1. hexagonal SbVSe<sub>4</sub> (space group P-6m2): r2SCAN+rVV10 magnetic moment 0.17 Bohr magnetons per atom
2. BaCaZr2O6 (space group I-42m), on the lattice of BaSrZr2O6: DFT (PBEsol) electron effective mass 0.90 mₑ
3. tetragonal ScAgHf<sub>2</sub>O<sub>6</sub> (space group I-42m): mBJ (remark: doubtful) hole conductivity effective mass (directional harmonic mean) 1.820 mₑ
4. monoclinic Sn<sub>3</sub>GeO<sub>4</sub> (space group Cm), P = 8 GPa: GW (G0W0 from PBE) computed band gap 1.18 eV
5. monoclinic CaCrCl<sub>5</sub> (space group C2/c), magnetic moments reversed on every other (001) plane: DFT (PBEsol) largest atomic spin magnetic moment 2.645 μ_B, energy difference ΔE relative to the ferromagnetically initialised solution 8.02 meV per Cr atom
6. tetragonal Ga<sub>4</sub>N<sub>2</sub>PAs (space group I-42m): PBEsol+D3 V/N 16.1 Å3/atom
7. tetragonal K<sub>2</sub>OsH<sub>5</sub>Br (space group I4mm): DFT (PBE) (remark: not the ground state; doubtful: the gap is so narrow that the bands may be inverted) hole conductivity effective mass (directional harmonic mean) 1.241 mₑ
8. orthorhombic TaIrS<sub>4</sub> (space group Pmn2<sub>1</sub>), (001) biaxial strain, ε = -0.8%: PET-MAD-S 1.6+D3(BJ) (machine-learned potential) V/N 19.2 Å3/atom
9. tetragonal LuPd<sub>2</sub> (space group I4/mmm), lattice fixed to that of LuAg<sub>2</sub>: DFT (PBE) bulk resistivity × MFP, c direction 11.32 10⁻¹⁶ Ω m²
10. HfZrO4 (space group Pc): PET-MAD-S 1.6 (machine-learned potential) V/N 11.3 Å3/atom
11. MgAgAs-type LuNiSb: MACE-MPA-0 (machine-learned potential) (remark: without LO-TO splitting) highest-frequency Γ mode without LO–TO splitting 182 1/cm
12. L10 CoNi (space group P4/mmm): rev-vdW-DF2 V/N 10.6 Å3/atom
13. rhombohedral Hf<sub>2</sub>Zr<sub>5</sub>N<sub>7</sub> (space group R-3m), (0001) biaxial strain, ε = -2.25%: DFT (PBE) density of states within about 0.4 eV of the Fermi energy 0.320 states/eV per atom, strain energy 17.73 meV atom⁻¹, ⟨σ<sub>∥</sub>⟩ (tension positive) -10.61 GPa
14. Li2Sr6SbAsO12 (space group R-3), -0.8% biaxial strain in the (11-20) plane: r2SCAN meta-GGA V/N 13.4 Å3/atom
15. hexagonal La<sub>5</sub>Pb<sub>3</sub>Br (space group P6<sub>3</sub>/mcm): PET-OMat-S (machine-learned potential) G<sub>Hill</sub> 25.49 GPa, E<sub>VRH</sub> 64.74 GPa, single-crystal elastic constant C11 96.55 GPa, single-crystal elastic constant C12 35.22 GPa, single-crystal elastic constant C13 30.69 GPa, single-crystal elastic constant C33 54.22 GPa
16. hexagonal Cr<sub>4</sub>GaAlC<sub>2</sub> (space group P-6m2), (0001) biaxial strain, ε = +0.5%: DFT (PBE) density of states within about 0.2 eV of the Fermi energy 0.859 states/eV per atom, strain energy 0.628 meV atom⁻¹, ⟨σ<sub>∥</sub>⟩ (tension positive) 1.724 GPa